Computed values

| Crystal | Symmetry | System | Method | Calculated bandgap [eV] | experiment |
|---|---|---|---|---|---|
| PbGe3 | R-3m, #166 | using the SnGe3 cell parameters | r2SCAN+rVV10 | 0.00 | - |
| AsSe2 | C2/m, #12 | - | HSE06+D3(BJ) | 1.01 | - |
| alpha-GeSe | Pnma | -0.5% uniaxial strain along [010] | TASK | 1.40 | unstrained GeSe (orthorhombic, Pnma): band gap 1.16 eV |
| RbCdIrBr4Cl2 | C2, #5 | +3.6% equibiaxial strain in (100), other strain components zero | ωB97X | 8.35 | - |
| TaNb2B6 | R-3m, #166 | - | HSE | 0.00 | - |
| Sn2WMoSe8 | P3m1, #156 | using the Sn2WMoS8 cell parameters | v2-sregTM | 0.00 | - |
| KNbF6 | Fm-3m | - | HSE | 7.84 | - |
| ordered RbBr0.5I0.5 | R-3m, #166 | - | WC | 3.72 | - |
| TaW | Fd-3m, #227 | - | HSE | 0.00 | - |
| HfTaIn4 | P4/mmm, #123 | ε_biax = -2% in the (001) plane | MS2 | 0.00 | - |
| SiO2 | Cc, #9 | +1.6% equibiaxial strain in (010), other strain components zero | DFT-LDA | 6.41 | unstrained SiO2 (quartz, P3121): band gap 9.0 eV (approximate) |
| HfSSe | P3m1, #156 | - | LDA (VWN) | 0.22 | - |